First-principles data

The reaction RuO4 → RuO3* + O* at a full inhibitor layer of HCOOH (bound by HCOOH → CHO2* + ½ H2; 6.7 per nm²) on Cu(111) (clean surface) (1.48 nm² cell, gas at 10 Pa) was studied in transition-state theory on optB88-vdW//r2SCAN+rVV10 (remark: not checked against measurements; a surface atom is drawn up, over an unknown barrier; an unconfirmed saddle; the inhibitors move aside, over an unknown barrier; the product can fall back, so it assumes a further step that takes 1 s; with estimated vibrations), where its log10 of the site-normalised net rate (s⁻¹) at 150 °C, parallel reactions not considered equals -3.9, its log10 of the site-normalised net rate (s⁻¹) at 250 °C, parallel reactions not considered equals -5.1 and its log10 of the site-normalised net rate (s⁻¹) at 350 °C, parallel reactions not considered equals -6.2. The reaction [C4H9S]* + Hf(NMe2)4 → NMe2* + [C4H9S]Hf(NMe2)3 (Hf(NMe2)4 = tetrakis(dimethylamido)hafnium) at a full inhibitor layer of butanethiol (bound by BuSH + OH* → C4H9S* + H2O; 3.3 per nm²), less one molecule per cell, on amorphous HfO2 with 6.7 OH per nm² (1.19 nm² cell, gas at 10 Pa) was studied in transition-state theory on HSE06-D3(BJ)//r2SCAN+rVV10 (remark: not checked against measurements; from a constrained structure, not a true saddle; in the adsorbed product the ligand only bridges to the surface; one patch of a glass that a learned potential made; other bonds change too; the products lie above the transition state; the top may be a constrained point on the way into the layer; with estimated vibrations), where its log10 of the site-normalised net rate (s⁻¹) at 150 °C, parallel reactions not considered equals -4.3, its log10 of the site-normalised net rate (s⁻¹) at 250 °C, parallel reactions not considered equals -2.9 and its log10 of the site-normalised net rate (s⁻¹) at 350 °C, parallel reactions not considered equals -1.9. Within transition-state theory on ωB97M-V//r2SCAN+rVV10, the reaction N-H* + Mo(NMe2)4 → N-Mo(NMe2)3* + HNMe2 (Mo(NMe2)4 = tetrakis(dimethylamido)molybdenum) on β-Si3N4(0001) surface terminated with 6.0 OH nm⁻² and 6.0 NH nm⁻² (1.50 nm² cell, gas at 10 Pa) (remark: r2SCAN+rVV10 missed its lab check on sticking probabilities; a higher saddle may lie on the way; a structure isn't fully relaxed; an unconfirmed saddle; its electronic state is in doubt; other bonds change too; the product isn't quite the equation's; the slab has a lower form; with estimated vibrations) is found to have a log10 of the site-normalised net rate (s⁻¹) at 150 °C, parallel reactions not considered of -9.6, a log10 of the site-normalised net rate (s⁻¹) at 250 °C, parallel reactions not considered of -8.6, a log10 of the site-normalised net rate (s⁻¹) at 350 °C, parallel reactions not considered of -7.8 and a log10 of the site-normalised net rate (s⁻¹) at 450 °C, parallel reactions not considered of -7.3. The reaction Hf(NMe2)4 → HfC8H24N4(H2)* (in which the surface's O-H bond parts, with what it took from the surface in brackets; Hf(NMe2)4 = tetrakis(dimethylamido)hafnium) at a full inhibitor layer of bis(dimethylamino)dimethylsilane (bound by SiMe2(NMe2)2 + H* → SiC4H12N* + C2H7N; 3.1 per nm²), less one molecule per cell, on amorphous Ta2O5 surface with an OH density of 4.7 nm⁻² (1.27 nm² cell, gas at 10 Pa) was studied in transition-state theory on rev-vdW-DF2//r2SCAN+rVV10 (remark: not checked against measurements; a lower path may exist; from a constrained structure, not a true saddle; one patch of a glass that a learned potential made; the slab has a lower form; with estimated vibrations), where its log10 of the site-normalised net rate (s⁻¹) at 150 °C, parallel reactions not considered equals -11.3, its log10 of the site-normalised net rate (s⁻¹) at 250 °C, parallel reactions not considered equals -10.5 and its log10 of the site-normalised net rate (s⁻¹) at 350 °C, parallel reactions not considered equals -11.4. The reaction [C2H3O2]* + HfCl4 → Cl* + [C2H3O2]HfCl3* at a full inhibitor layer of acetic acid (bound by AcOH → C2H3O2* + ½ H2; 7.6 per nm²) on Ru(0001) (clean surface) (1.57 nm² cell, gas at 10 Pa) was studied in transition-state theory on r2SCAN+rVV10 (remark: not checked against measurements; a chelated product may be lower; a product has no bond to the surface, and might desorb; with estimated vibrations), where its log10 of the site-normalised net rate (s⁻¹) at 150 °C, parallel reactions not considered equals -13.6, its log10 of the site-normalised net rate (s⁻¹) at 250 °C, parallel reactions not considered equals -11.1 and its log10 of the site-normalised net rate (s⁻¹) at 350 °C, parallel reactions not considered equals -9.4. The reaction O-H* + RuCpEt(CO)2 → O-Ru(C5H5)(CO)2* + C2H6 (RuCpEt(CO)2 = dicarbonyl(cyclopentadienyl)(ethyl)ruthenium) at a full inhibitor layer of (dimethylamino)trimethylsilane (bound by SiMe3(NMe2) + H* → SiC3H9* + C2H7N; 2.8 per nm²) on amorphous SiO2 with 4.1 OH per nm² (1.45 nm² cell, gas at 10 Pa) was studied in transition-state theory on optB88-vdW//r2SCAN+rVV10 (remark: not checked against measurements; from a constrained structure, not a true saddle; one patch of a glass that a learned potential made; the final products' energy is unknown; the slab has a lower form; with estimated vibrations), where its log10 of the site-normalised net rate (s⁻¹) at 150 °C, parallel reactions not considered equals -37.0, its log10 of the site-normalised net rate (s⁻¹) at 250 °C, parallel reactions not considered equals -30.2 and its log10 of the site-normalised net rate (s⁻¹) at 350 °C, parallel reactions not considered equals -25.5. The reaction SiMe2(nBu)(NMe2) → SiMe2(nBu)* + NMe2* (SiMe2(nBu)(NMe2) = butyl(dimethylamino)dimethylsilane) on W(110) (clean surface) (1.13 nm² cell, gas at 10 Pa) was studied in transition-state theory on r2SCAN+rVV10 (remark: this method missed its lab check on sticking probabilities; a lower path may exist; crowded by its periodic images; the product can fall back, so it assumes a further step that takes 1 s; with estimated vibrations), where its log10 of the site-normalised net rate (s⁻¹) at 150 °C, parallel reactions not considered equals 4.3, its log10 of the site-normalised net rate (s⁻¹) at 250 °C, parallel reactions not considered equals 3.7, its log10 of the site-normalised net rate (s⁻¹) at 350 °C, parallel reactions not considered equals 0.9 and its log10 of the site-normalised net rate (s⁻¹) at 450 °C, parallel reactions not considered equals -1.6. Within transition-state theory on r2SCAN+rVV10, the reaction O-H* + Hf(NMe2)4 → O-Hf(NMe2)3* + HNMe2 (Hf(NMe2)4 = tetrakis(dimethylamido)hafnium) at a full inhibitor layer of butylphosphonic acid (bound by BuPO3H2 + OH* → PC4H10O3* + H2O; 5.4 per nm²) on amorphous Al2O3 surface with an OH density of 7.2 nm⁻² (1.11 nm² cell, gas at 10 Pa) (remark: not checked against measurements; from a constrained structure, not a true saddle; one patch of a glass that a learned potential made; the final products' energy is unknown; the reference layer relaxed to a lower form; the slab has a lower form; with estimated vibrations) is found to have a log10 of the site-normalised net rate (s⁻¹) at 150 °C, parallel reactions not considered of -166.2, a log10 of the site-normalised net rate (s⁻¹) at 250 °C, parallel reactions not considered of -135.5 and a log10 of the site-normalised net rate (s⁻¹) at 350 °C, parallel reactions not considered of -114.6. The reaction [C6H6N]* + HfCl4 → Cl* + [C6H6N]HfCl3 at a full inhibitor layer of aniline (bound by aniline + OH* → C6H6N* + H2O; 2.7 per nm²), less one molecule per cell, on amorphous TiO2 surface with an OH density of 4.1 nm⁻² (1.46 nm² cell, gas at 10 Pa) was studied in transition-state theory on rev-vdW-DF2//r2SCAN+rVV10 (remark: not checked against measurements; in the adsorbed product the ligand only bridges to the surface; no saddle was found; one patch of a glass that a learned potential made; the product can fall back, so it assumes a further step that takes 1 s; the products lie above the transition state; with estimated vibrations), where its log10 of the site-normalised net rate (s⁻¹) at 150 °C, parallel reactions not considered equals -9.6, its log10 of the site-normalised net rate (s⁻¹) at 250 °C, parallel reactions not considered equals -4.0 and its log10 of the site-normalised net rate (s⁻¹) at 350 °C, parallel reactions not considered equals -0.3. The reaction [C2H3O2]* + WCl5 → Cl* + [C2H3O2]WCl4* at a full inhibitor layer of acetic acid (bound by AcOH → C2H3O2* + ½ H2; 5.6 per nm²) on clean TiN (100) facet (1.78 nm² cell, gas at 10 Pa) was studied in transition-state theory on optB88-vdW//r2SCAN+rVV10 (remark: not checked against measurements; an unconfirmed saddle; each molecule is taken to wait as the bound ion; in the adsorbed product the ligand only bridges to the surface; the adsorbed precursor is ionized, so this holds only at about one per cell; the product can fall back, so it assumes a further step that takes 1 s; with estimated vibrations), where its log10 of the site-normalised net rate (s⁻¹) at 250 °C, parallel reactions not considered equals -9.2, its log10 of the site-normalised net rate (s⁻¹) at 400 °C, parallel reactions not considered equals -10.5 and its log10 of the site-normalised net rate (s⁻¹) at 550 °C, parallel reactions not considered equals -11.3. The reaction [C2H5O]* + Mo(cht)(CO)3 → [C2H5O]Mo(cht)(CO)2* + CO (Mo(cht)(CO)3 = tricarbonyl(cycloheptatriene)molybdenum) at a full inhibitor layer of ethanol (bound by EtOH → C2H5O* + ½ H2; 5.9 per nm²) on bare Mo(110) (1.54 nm² cell, gas at 10 Pa) was studied in transition-state theory on rev-vdW-DF2//r2SCAN+rVV10 (remark: not checked against measurements; a spectator ligand has slipped on or left its metal; from a constrained structure, not a true saddle; the constraint may raise the top; with estimated vibrations), where its log10 of the site-normalised net rate (s⁻¹) at 150 °C, parallel reactions not considered equals -28.2, its log10 of the site-normalised net rate (s⁻¹) at 250 °C, parallel reactions not considered equals -23.7 and its log10 of the site-normalised net rate (s⁻¹) at 350 °C, parallel reactions not considered equals -20.6.